AlAg₂La₈ [C2/m], (110) surface, 9.8 Å film
functional: HISS
electronic DOS in a window of about ±0.2 eV centered on the Fermi energy: 0.996 states/eV per atom

L12 Co₃Ta [Pm3̄m], (311) surface, 6.5 Å film
functional: PBEsol
electronic DOS in a window of about ±0.2 eV centered on the Fermi energy: 1.065 states/eV per atom
spin polarization near the Fermi level: -59.97 %
largest single-site spin moment (m_max): 1.478 Bohr magnetons

Mo₂O₃ [R3̄c], (101̄1) surface, 9.7 Å film
functional: SOGGA
electronic DOS in a window of about ±0.2 eV centered on the Fermi energy: 0.361 states/eV per atom

Nb₂YB₆ [P6/mmm], (101̄0) surface, 18.8 Å film
functional: r²SCAN
electronic DOS in a window of about ±0.2 eV centered on the Fermi energy: 0.234 states/eV per atom

PdIr₂Ti₃ [P4/mmm], (110) surface, 8.1 Å film
functional: r²SCAN+SOC
electronic DOS in a window of about ±0.2 eV centered on the Fermi energy: 0.897 states/eV per atom

TaZr₂Si₂ [P4/mbm], (100) surface, 13.7 Å film
functional: PBEsol
electronic DOS in a window of about ±0.2 eV centered on the Fermi energy: 0.792 states/eV per atom

SnPd₂Sc₂ [P4/mbm], (100) surface, 11.2 Å film
functional: r²SCAN
electronic DOS in a window of about ±0.2 eV centered on the Fermi energy: 0.498 states/eV per atom

FeCo2Ni2 [R3m], (11-20) surface, 4.9 Å film
functional: PBEsol
electronic DOS in a window of about ±0.2 eV centered on the Fermi energy: 1.319 states/eV per atom
spin polarization near the Fermi level: -68.54 %
largest single-site spin moment (m_max): 2.936 Bohr magnetons

Ru6Al5P [Immm], (001) surface, 18.8 Å film
functional: r²SCAN+D3(BJ)-ATM
electronic DOS in a window of about ±0.2 eV centered on the Fermi energy: 0.700 states/eV per atom

Al₃Zn [C2/m], (010) surface, 5.6 Å film
functional: LDA
electronic DOS in a window of about ±0.2 eV centered on the Fermi energy: 0.460 states/eV per atom

ScMnGe [P4/nmm], (001) surface, 6.7 Å film
functional: LDA
electronic DOS in a window of about ±0.2 eV centered on the Fermi energy: 0.397 states/eV per atom
spin polarization near the Fermi level: -64.53 %
largest single-site spin moment (m_max): 2.201 Bohr magnetons

Sc5Ru4Rh [P4/mmm]
functional: HISS
electronic DOS in a window of about ±0.2 eV centered on the Fermi energy: 0.437 states/eV per atom

Sn₂AgRh₂ [P4/mbm], (100) surface, 11.3 Å film
functional: PBEsol
electronic DOS in a window of about ±0.2 eV centered on the Fermi energy: 0.562 states/eV per atom

PdBaSiGe₂ [I4mm], (100) surface, 4.5 Å film
functional: PBEsol
electronic DOS in a window of about ±0.2 eV centered on the Fermi energy: 0.658 states/eV per atom

GaIn₅Mg₄, (001) slab, about 14 Å thick (on the ordered crystal's own axes), with Al for the outermost In
functional: HSE06
electronic DOS in a window of about ±0.2 eV centered on the Fermi energy: 0.344 states/eV per atom

RhPtGe2 [Pmn21], (010) surface, 5.5 Å film
functional: optPBE-vdW
electronic DOS in a window of about ±0.2 eV centered on the Fermi energy: 0.648 states/eV per atom

Ti5Zn2Al [I4/mmm]
functional: WC
electronic DOS in a window of about ±0.2 eV centered on the Fermi energy: 1.057 states/eV per atom

Sc2Au4ZnGa [R-3m]
functional: BEEF-vdW
electronic DOS in a window of about ±0.2 eV centered on the Fermi energy: 0.490 states/eV per atom

TiMnRuAl [F-43m]
functional: PBEsol+SOC
electronic DOS in a window of about ±0.2 eV centered on the Fermi energy: 1.012 states/eV per atom
largest single-site spin moment (m_max): 1.986 Bohr magnetons
maximum on-site orbital magnetic moment (absolute value): 0.073 Bohr magnetons

Ir₅Ti₄Sc [P4/mmm]
functional: r²SCAN+SOC
electronic DOS in a window of about ±0.2 eV centered on the Fermi energy: 0.745 states/eV per atom

NaCl-type ThN, (001) surface, 10.2 Å film
functional: HISS
electronic DOS in a window of about ±0.2 eV centered on the Fermi energy: 0.354 states/eV per atom

Bi₂CoLa₄ [I4/mmm], (100) surface, 5.0 Å film
functional: r²SCAN
electronic DOS in a window of about ±0.2 eV centered on the Fermi energy: 0.746 states/eV per atom

Mo₂WTa [Immm], (100) surface, 11.1 Å film
functional: LDA
electronic DOS in a window of about ±0.2 eV centered on the Fermi energy: 0.855 states/eV per atom

AgPt₄ [R3̄m], (101̄1) surface, 9.5 Å film
functional: PBEsol
electronic DOS in a window of about ±0.2 eV centered on the Fermi energy: 1.369 states/eV per atom

NiIr₄Y₅ [P4/mmm], (110) surface, 9.4 Å film
functional: PBEsol
electronic DOS in a window of about ±0.2 eV centered on the Fermi energy: 0.585 states/eV per atom

Au3Cu2Zn3 [P-62m], (10-10) surface, 18.1 Å film
functional: r²SCAN
electronic DOS in a window of about ±0.2 eV centered on the Fermi energy: 0.306 states/eV per atom

CoAgAl2 [I-4m2], (100) surface, 7.3 Å film
functional: r²SCAN
electronic DOS in a window of about ±0.2 eV centered on the Fermi energy: 0.581 states/eV per atom

SnRh₂Y [I4/mmm], (100) surface, 8.9 Å film
functional: LDA
electronic DOS in a window of about ±0.2 eV centered on the Fermi energy: 0.397 states/eV per atom

Ta2WC3 [I4/mmm], (001) surface, 19.8 Å film
functional: LDA
electronic DOS in a window of about ±0.2 eV centered on the Fermi energy: 0.376 states/eV per atom

AgPt₃ [R3̄m], (112̄0) surface, 5.5 Å film
functional: HISS
electronic DOS in a window of about ±0.2 eV centered on the Fermi energy: 0.511 states/eV per atom

AuBa₂O₄ [I4/mmm], (001) surface, 12.9 Å film
functional: r²SCAN
electronic DOS in a window of about ±0.2 eV centered on the Fermi energy: 0.083 states/eV per atom

Al₄Ni [I4/mmm], (110) surface, 5.9 Å film
functional: SOGGA
remark: doubtful
electronic DOS in a window of about ±0.2 eV centered on the Fermi energy: 0.465 states/eV per atom